According to r2SCAN, ScAl₃O₆ in R3, no. 146 has a mass density of 4.00 g/cc, an E_hull (compound itself excluded from the hull) of 56 meV/atom and a cohesion energy of 6.57 eV/atom.
According to r2SCAN, CoMnMoN₃ in Cm, no. 8 has a mass density of 7.47 g/cc, an E_hull (compound itself excluded from the hull) of 36 meV/atom, a cohesion energy of 5.06 eV/atom and a DOS at the Fermi level of 0.11 per eV per atom.
At the r2SCAN level, YBiO4 in I41/a shows a mass density of 7.57 g/cc and a cohesion energy of 5.14 eV/atom.
According to r2SCAN+rVV10, CsLa₇Al₄Ge₄As₂Te₂ in R-3m, no. 166 has a mass density of 5.68 g/cc, an E_hull (compound itself excluded from the hull) of 49 meV/atom, a cohesion energy of 4.80 eV/atom and a DOS at the Fermi level of 0.30 per eV per atom.
According to r2SCAN, NiRu3IrPt2 in Pnma has a mass density of 16.20 g/cc, an E_hull (compound itself excluded from the hull) of 96 meV/atom, a cohesion energy of 6.00 eV/atom and a DOS at the Fermi level of 0.97 per eV per atom.
At the r2SCAN level, Na₈WO₆ in R-3, no. 148 shows a mass density of 3.20 g/cc, a cohesion energy of 3.94 eV/atom and a DOS at the Fermi level of 0.07 per eV per atom.
At the r2SCAN level, CuZn₂GaTe₄ in P222₁, no. 17 shows a mass density of 5.75 g/cc, an E_hull (compound itself excluded from the hull) of 5 meV/atom and a cohesion energy of 2.80 eV/atom.
At the r2SCAN level, MgMn₃Au₂Te₁₂ in P2/m, no. 10 shows a mass density of 6.67 g/cc, an E_hull (compound itself excluded from the hull) of 24 meV/atom, a cohesion energy of 2.85 eV/atom and a DOS at the Fermi level of 0.23 per eV per atom.
At the r2SCAN+rVV10 level, NaFe₂SbO₄(SO₄)₂ in P-1, no. 2 shows a mass density of 3.62 g/cc, an E_hull (compound itself excluded from the hull) of 116 meV/atom and a cohesion energy of 4.58 eV/atom.
At the r2SCAN+U level, Sr₂Ca₄Mn₅TiO₁₈ in P-3, no. 147 shows a mass density of 4.90 g/cc and an E_hull (compound itself excluded from the hull) of 24 meV/atom.
At the r2SCAN level, Ni4Al3Ge in Im-3m shows a mass density of 6.84 g/cc, an E_hull (compound itself excluded from the hull) of 52 meV/atom, a cohesion energy of 4.67 eV/atom and a DOS at the Fermi level of 0.34 per eV per atom.
At the r2SCAN+rVV10 level, CdBeS₂ in Pna2₁, no. 33 shows a mass density of 4.07 g/cc, an E_hull (compound itself excluded from the hull) of 24 meV/atom and a cohesion energy of 3.82 eV/atom.
At the r2SCAN level, IrBe₄Al in F-43m, no. 216 shows a mass density of 7.50 g/cc, an E_hull (compound itself excluded from the hull) of -179 meV/atom and a cohesion energy of 4.95 eV/atom.
At the r2SCAN level, RbPtCu5AlAs2 in P3m1 shows a mass density of 7.33 g/cc, an E_hull (compound itself excluded from the hull) of 61 meV/atom, a cohesion energy of 3.84 eV/atom and a DOS at the Fermi level of 0.19 per eV per atom.
At the vdW-DF-cx level, BaSrIr in R-3m, no. 166 shows a mass density of 7.33 g/cc, an E_hull (compound itself excluded from the hull) of 80 meV/atom and a DOS at the Fermi level of 0.83 per eV per atom.
According to r2SCAN, marcasite FeTe2 in Pnnm has a mass density of 8.13 g/cc, an E_hull (compound itself excluded from the hull) of 22 meV/atom and a cohesion energy of 3.13 eV/atom. Experimentally, it has a density of 8.094 g/cm³ (frohbergite, X-ray) and a cohesive energy of 3.02 eV per atom (atomization enthalpy at 298 K, from formation enthalpy).
At the r2SCAN level, LaFeSi₂ in Cmcm, no. 63 shows a mass density of 5.60 g/cc, an E_hull (compound itself excluded from the hull) of 3 meV/atom, a cohesion energy of 5.06 eV/atom and a DOS at the Fermi level of 0.39 per eV per atom.
At the r2SCAN level, BaPdS in P6₃/mmc, no. 194 shows a mass density of 6.47 g/cc and a cohesion energy of 4.45 eV/atom.
At the LAK level, Ba8Ca8Mg7SiP16 in Pm shows a mass density of 3.27 g/cc, an E_hull (compound itself excluded from the hull) of 62 meV/atom and a DOS at the Fermi level of 0.15 per eV per atom.
According to r2SCAN, MnNi in P2₁/m, no. 11 has a mass density of 7.62 g/cc, an E_hull (compound itself excluded from the hull) of 24 meV/atom, a cohesion energy of 4.21 eV/atom and a DOS at the Fermi level of 0.41 per eV per atom.
At the PBEsol level, CsSc3Ru2Sn in I4/mmm shows a mass density of 5.76 g/cc, an E_hull (compound itself excluded from the hull) of 95 meV/atom and a DOS at the Fermi level of 0.58 per eV per atom.
According to r2SCAN, TiFeSb in P63mc has a mass density of 7.27 g/cc, an E_hull (compound itself excluded from the hull) of 121 meV/atom, a cohesion energy of 4.22 eV/atom and a DOS at the Fermi level of 0.48 per eV per atom.
At the r2SCAN level, NiSi₃P₄ in I-42m, no. 121 shows a mass density of 3.20 g/cc, an E_hull (compound itself excluded from the hull) of -11 meV/atom and a cohesion energy of 4.32 eV/atom.
At the r2SCAN level, Ti32CuC12N16 in R32 (no spin) shows a mass density of 5.14 g/cc, a cohesion energy of 6.75 eV/atom and a DOS at the Fermi level of 0.289 per eV per atom.